Computed values

W in Im-3m, (110) surface, 8.9 Å film by DFT (PBEsol) → mean nearest-neighbor separation 2.674 Å, film thickness (nucleus to nucleus) 6.559 Å, minimum nearest-neighbour distance 2.674 Å
tetragonal AlGaNiRu(110) surface in No. 99, 8.4 Å slab by DFT (PBEsol) → mean nearest-neighbor separation 2.482 Å, film thickness (nucleus to nucleus) 6.604 Å, minimum nearest-neighbour distance 2.405 Å
monoclinic Si<sub>2</sub>CGe(010) surface in No. 8, 5.2 Å slab by DFT (PBEsol) → mean nearest-neighbor separation 2.011 Å, film thickness (nucleus to nucleus) 4.687 Å, minimum nearest-neighbour distance 1.806 Å
orthorhombic Al<sub>3</sub>P<sub>2</sub>As(010) surface in No. 44, 11.8 Å slab by DFT (PBE) → mean nearest-neighbor separation 2.375 Å, film thickness (nucleus to nucleus) 10.24 Å, minimum nearest-neighbour distance 2.341 Å
alpha-cristobalite silica(001) surface, 7.0 Å slab by DFT (PBEsol) → mean nearest-neighbor separation 1.594 Å, film thickness (nucleus to nucleus) 6.098 Å, minimum nearest-neighbour distance 1.529 Å
monoclinic ZrHfSi<sub>2</sub>(100) surface in No. 14, 12.2 Å slab by DFT (PBEsol) → mean nearest-neighbor separation 2.543 Å, film thickness (nucleus to nucleus) 11.37 Å, minimum nearest-neighbour distance 2.367 Å
TiSi in Cmmm, (100) surface, 7.2 Å film by DFT (PBEsol) → mean nearest-neighbor separation 2.616 Å, film thickness (nucleus to nucleus) 5.465 Å, minimum nearest-neighbour distance 2.585 Å
rutile germanium dioxide(001) surface in No. 136, 5.8 Å slab by DFT (PBE) → mean nearest-neighbor separation 1.827 Å, film thickness (nucleus to nucleus) 6.346 Å, minimum nearest-neighbour distance 1.827 Å
Bi2PCl2I in Pmn21, sheet, 2 layers by PBE+D3(BJ) → mean nearest-neighbor separation 2.745 Å, thickness between the outermost atoms 19.43 Å, average layer-to-layer distance 10.96 Å
SnGeSeTe in Pm, sheet, 2 layers by r²SCAN+rVV10 → mean nearest-neighbor separation 2.669 Å, thickness between the outermost atoms 8.408 Å, average layer-to-layer distance 5.551 Å
ZnSnSb2 in I-42d, (110) surface, 4.4 Å film by DFT (LDA) → mean nearest-neighbor separation 2.626 Å, film thickness (nucleus to nucleus) 2.953 Å, minimum nearest-neighbour distance 2.560 Å
rhombohedral Cu<sub>4</sub>Au(10-11) surface in No. 166, 9.2 Å slab by DFT (LDA) → mean nearest-neighbor separation 2.440 Å, film thickness (nucleus to nucleus) 7.717 Å, minimum nearest-neighbour distance 2.377 Å
CoPt, (001) film, about 9 Å thick ({311} on the underlying cubic axes), with Pd for the outermost Pt by DFT (PBEsol) → mean nearest-neighbor separation 2.513 Å, thickness between the outermost atoms 7.378 Å, distance from a substituted site to the nearest host atom in the film 2.525 Å
rhombohedral Y<sub>2</sub>GeI<sub>2</sub> in No. 166, nanosheet, layer count 3 by PBE+D3(BJ) → mean nearest-neighbor separation 2.979 Å, thickness between the outermost atoms 28.05 Å, average layer-to-layer distance 10.47 Å
CuPt-ordered GaInP<sub>2</sub>(11-20) surface, 6.0 Å slab by DFT (PBEsol) → mean nearest-neighbor separation 2.385 Å, film thickness (nucleus to nucleus) 4.613 Å, minimum nearest-neighbour distance 2.319 Å
monoclinic SnHfS<sub>4</sub>(010) surface in No. 7, 18.9 Å slab by DFT (PBEsol) → mean nearest-neighbor separation 2.508 Å, film thickness (nucleus to nucleus) 18.21 Å, minimum nearest-neighbour distance 2.431 Å
Hf2ZrSeS5, sheet by DFT (PBEsol) → mean nearest-neighbor separation 2.539 Å, thickness between the outermost atoms 3.088 Å, a 3.626 Å, b lattice parameter 18.82 Å, average distance d<sub>avg</sub> from Se to the 3 nearest atoms 2.661 Å, average distance d<sub>avg</sub> from S to the 3 nearest atoms 2.535 Å
orthorhombic Al<sub>2</sub>InAs<sub>2</sub>Sb(100) surface in No. 44, 8.4 Å slab by DFT (PBEsol) → mean nearest-neighbor separation 2.510 Å, film thickness (nucleus to nucleus) 7.202 Å, minimum nearest-neighbour distance 2.430 Å
NbN, (11-20) film, about 9 Å thick, with Sc for the outermost Nb by DFT (PBEsol) → mean nearest-neighbor separation 2.141 Å, thickness between the outermost atoms 7.319 Å, distance from a substituted site to the nearest host atom in the film 2.056 Å
rhombohedral InSc<sub>3</sub>N<sub>4</sub>(11-20) surface in No. 166, 6.5 Å slab by DFT (PBE) → mean nearest-neighbor separation 2.102 Å, film thickness (nucleus to nucleus) 4.863 Å, minimum nearest-neighbour distance 2.060 Å
trigonal WTaCO(11-20) surface in No. 156, 6.1 Å slab by DFT (PBE) → mean nearest-neighbor separation 2.006 Å, film thickness (nucleus to nucleus) 4.804 Å, minimum nearest-neighbour distance 1.876 Å
rhombohedral IrRu(11-20) surface in No. 166, 6.8 Å slab by DFT (PBE) → mean nearest-neighbor separation 2.595 Å, film thickness (nucleus to nucleus) 5.161 Å, minimum nearest-neighbour distance 2.579 Å
rhombohedral FeNi(10-10) surface in No. 166, 5.0 Å slab by DFT (PBEsol) → mean nearest-neighbor separation 2.415 Å, film thickness (nucleus to nucleus) 4.157 Å, minimum nearest-neighbour distance 2.391 Å
monoclinic SnTiS<sub>4</sub> in No. 10, nanosheet, layer count 1 by PBE+D3(BJ) → mean nearest-neighbor separation 2.473 Å, thickness between the outermost atoms 2.923 Å, a 3.516 Å, b lattice parameter 6.216 Å
tetragonal HfSnO<sub>4</sub>(110) surface in No. 109, 7.3 Å slab by DFT (r2SCAN) → mean nearest-neighbor separation 1.998 Å, film thickness (nucleus to nucleus) 6.795 Å, minimum nearest-neighbour distance 1.960 Å
SrAu2As2 in P4/nmm, (100) surface, 6.8 Å film by DFT (PBEsol) → mean nearest-neighbor separation 2.698 Å, film thickness (nucleus to nucleus) 5.001 Å, minimum nearest-neighbour distance 2.509 Å
hexagonal HfSe<sub>2</sub> (hafnium diselenide) in No. 194, nanosheet, layer count 2 by PBE+D3(BJ) → mean nearest-neighbor separation 2.688 Å, thickness between the outermost atoms 9.797 Å, average layer-to-layer distance 6.431 Å
As<sub>2</sub>Sb<sub>2</sub>SeS<sub>5</sub>, nanosheet by DFT (PBEsol) → mean nearest-neighbor separation 2.511 Å, thickness between the outermost atoms 6.468 Å, a 3.742 Å, b lattice parameter 6.582 Å, average distance d<sub>avg</sub> from S to the 3 nearest atoms 2.643 Å
cubic SnAu<sub>2</sub>La(110) surface in No. 225, 5.1 Å slab by DFT (PBE) → mean nearest-neighbor separation 3.021 Å, film thickness (nucleus to nucleus) 2.804 Å, minimum nearest-neighbour distance 2.989 Å
monoclinic W<sub>6</sub>C<sub>5</sub>(010) surface in No. 12, 13.7 Å slab by DFT (PBEsol) → mean nearest-neighbor separation 2.122 Å, film thickness (nucleus to nucleus) 12.25 Å, minimum nearest-neighbour distance 2.029 Å
InAl2 in P-3m1, (10-10) surface, 13.3 Å film by DFT (PBE) → mean nearest-neighbor separation 2.859 Å, film thickness (nucleus to nucleus) 12.06 Å, minimum nearest-neighbour distance 2.720 Å
Ta3CN2 in Amm2, (010) surface, 4.6 Å film by DFT (PBEsol) → mean nearest-neighbor separation 2.015 Å, film thickness (nucleus to nucleus) 3.501 Å, minimum nearest-neighbour distance 1.996 Å